First-principles data

At the r²SCAN level, the (131) FePt₅ surface (No. 65) shows a surface energy per unit area of 1.76 J/m2.
At the r²SCAN level, the (201) surface of Hf3Zr6N (Cmc21) shows a surface energy per unit area of 2.11 J/m2.